{"compound": "tetragonal SnGa4Pd3La2", "space_group": "P-4m2, #115", "method": "r²SCAN", "worst-axis ρ0λ [×10⁻¹⁶ Ω m²]": 42.9}
{"compound": "tetragonal Sn4Ga5", "space_group": "I4/mmm, #139", "method": "r²SCAN", "worst-axis ρ0λ [×10⁻¹⁶ Ω m²]": 7.44}
{"compound": "rhombohedral MoNbZr2C4", "space_group": "R3m, #160", "method": "r²SCAN", "worst-axis ρ0λ [×10⁻¹⁶ Ω m²]": 21.4}
{"compound": "orthorhombic Sn3AgSr2", "space_group": "Pmm2, #25", "method": "r²SCAN", "worst-axis ρ0λ [×10⁻¹⁶ Ω m²]": 54.0}
{"compound": "monoclinic Sn2Sc5", "space_group": "C2/c, #15", "method": "r²SCAN", "worst-axis ρ0λ [×10⁻¹⁶ Ω m²]": 39.1, "spin polarization of the current [%]": 0.0}
{"compound": "BaAu6Si2", "space_group": "P4/mmm", "method": "r²SCAN", "worst-axis ρ0λ [×10⁻¹⁶ Ω m²]": 25.9}
{"compound": "Y2C2F", "space_group": "C2/c", "method": "r²SCAN", "worst-axis ρ0λ [×10⁻¹⁶ Ω m²]": 174}
{"compound": "tetragonal ZnNi3", "space_group": "I4/mmm, #139", "method": "r²SCAN", "worst-axis ρ0λ [×10⁻¹⁶ Ω m²]": 9.67, "spin polarization of the current [%]": 69}